First-principles data

CsSrLaBr6 (P-31c); r2SCAN+rVV10; hole eff. mass (ab plane) 10 mₑ; hole effective mass along [001] 3.2 mₑ
BiTaO4 (bismuth orthotantalate) (Cm); DFT-r2SCAN; conduction-band effective mass along c 0.46 mₑ; electron effective mass along [010] 0.57 mₑ; effective mass of electrons normal to the (100) plane 7.5 mₑ
Tl3YPu2Te6 (C2/m); r2SCAN+rVV10; hole effective mass at 6° from the c* axis 0.50 mₑ; hole effective mass along [010] 0.67 mₑ; hole effective mass at 6° from the a axis 0.76 mₑ
AgNiPd2O6 (C2/m); r2SCAN+U; spontaneous magnetization 0.089 T; spin polarization at EF 100 %
CaAgBiF6 (P4_2nm); DFT-r2SCAN; average Bader volume of Ag 21.1 Å³; average Bader volume of Ca 12.1 Å³; average Bader volume of Bi 18.1 Å³; average Bader volume of F 17.4 Å³
Y3RuIr2In2Sn (Amm2); DFT-r2SCAN; Fermi-level DOS projected onto Sn 5p orbitals (per eV per Sn atom) 0.50
FrAcF4 (P4/mmm); DFT-r2SCAN; B/G 2.20; longitudinal sound velocity 3.47 km/s; transverse speed of sound 1.85 km/s; mean sound velocity vm 2.07 km/s; Debye characteristic temperature 220 K; minimum lattice contribution to the thermal conductivity 0.51 W/m-K
Mg4RhPd2Au (R-3m); DFT-r2SCAN; reflectivity for light of wavelength 450 nm 54 %; reflectivity for light of wavelength 550 nm 63 %; reflectivity for light of wavelength 633 nm 67 %; reflectivity for light of wavelength 650 nm 68 %
Fe4CoRhSi2 (P-4m2); DFT-r2SCAN; Re(ε) at 633 nm -1.0; imaginary relative permittivity (2nk) at 633 nm 31
Sr2Pd3AgGa4 (P-4m2); DFT-r2SCAN; imaginary part of the dielectric constant due to interband transitions at 0.5 eV 95; imaginary part of the dielectric constant due to interband transitions at 0.75 eV 58; imaginary part of the dielectric constant due to interband transitions at 1 eV 36; imaginary part of the dielectric constant due to interband transitions at 1.25 eV 25; imaginary part of the dielectric constant due to interband transitions at 1.5 eV 21; imaginary part of the dielectric constant due to interband transitions at 2 eV 10
Y4NiAg3 (P4/mmm); DFT-r2SCAN; atomic volume 22.6 Å³ per atom
Ti6GaGe (P-6m2); DFT-r2SCAN; 4s orbital population per Ge atom (occupied states) 1.4; occupied Ge 4s band center relative to the Fermi level -9.45 eV; 4p orbital population per Ge atom (occupied states) 3.3; occupied Ge 4p band center relative to the Fermi level -3.42 eV
LaMg3Ir (P21/m); DFT-r2SCAN; N(EF) 0.50 per eV per atom
SrZnGe2 (Cmcm); DFT-r2SCAN; ħω_p (intraband, unscreened) 4.62 eV; lowest of the three principal unscreened plasma energies 2.29 eV; first (lowest) plasmon energy 13.44 eV; total solar absorptance of an opaque surface 42 %; T_vis of a 10 nm film 35 %; hyperbolic spectral bandwidth Δ(ħω) 0.33 eV
TaWMo2 (Fm-3m); DFT-r2SCAN; atomic volume 16.2 Å³ per atom
Ta2Cr2C3 (C2/m); DFT-r2SCAN (remark: metallic, and in good metals electrons carry most of the heat); B/G 1.42; longitudinal sound velocity 6.32 km/s; transverse speed of sound 3.81 km/s; mean sound velocity vm 4.21 km/s; Debye characteristic temperature 563 K; minimum lattice contribution to the thermal conductivity 1.6 W/m-K